First-principles data

PET-OMAD-S (machine-learned potential) gives Hg4SeTe3 (space group R3m) a lowest Γ-point phonon frequency excluding acoustic modes (imaginary reported as negative) of 13.40 cm^-1. rVV10 gives HgSe (space group Pnma) (-1.5% biaxial strain in the (100) plane) a lowest Γ-point phonon frequency excluding acoustic modes (imaginary reported as negative) of 17.40 cm^-1. LDA predicts that Ba₂NSbSr (space group P4/mmm, tetragonal) (at the lattice parameters of Ba₂SrNBi) has a lowest Γ-point phonon frequency excluding acoustic modes (imaginary reported as negative) of -39.04 cm^-1. r2SCAN predicts that AgY₄Zn (space group P4/mmm, tetragonal) has a lowest Γ-point phonon frequency excluding acoustic modes (imaginary reported as negative) of 55.80 cm^-1. PBEsol predicts that AlNbO4 (space group F-43m) has a lowest Γ-point phonon frequency excluding acoustic modes (imaginary reported as negative) of 49.57 cm^-1, an orientationally averaged electronic relative permittivity εr,∞ of 2.314, a zero-frequency electronic refractive index (directional average) of 1.521 and an optical birefringence (extraordinary minus ordinary) of 0.000. PBEsol predicts that AsO₄Sb (space group I4₁md, tetragonal) has a lowest Γ-point phonon frequency excluding acoustic modes (imaginary reported as negative) of -101.8 cm^-1. r2SCAN predicts that Ga₂NiRh₃ (space group P-3m1, trigonal) ([0001]–[11-20] shear strain: +0.75%) has a lowest Γ-point phonon frequency excluding acoustic modes (imaginary reported as negative) of 135.4 cm^-1. PBEsol predicts that LaSc4 (space group I4/mmm) (-1.2% uniaxial strain along [001]) has a lowest Γ-point phonon frequency excluding acoustic modes (imaginary reported as negative) of 60.27 cm^-1. PBEsol gives ZrTiSi2 (space group Amm2) a lowest Γ-point phonon frequency excluding acoustic modes (imaginary reported as negative) of 176.3 cm^-1, an electron-phonon interaction constant lambda of 0.147 and an electron mean free path at 300 K of 17.21 nm. MACE-MPA-0 (machine-learned potential) gives CoSi (space group Pnma, orthorhombic) (+1.2% (001) biaxial strain) a lowest Γ-point phonon frequency excluding acoustic modes (imaginary reported as negative) of 156.9 cm^-1. r2SCAN gives GeO₄V (space group I-4, tetragonal) a lowest Γ-point phonon frequency excluding acoustic modes (imaginary reported as negative) of 134.6 cm^-1. PET-MAD-S 1.6 (machine-learned potential) gives Tl4SiGe3P4 (space group Cm) a lowest Γ-point phonon frequency excluding acoustic modes (imaginary reported as negative) of 31.38 cm^-1.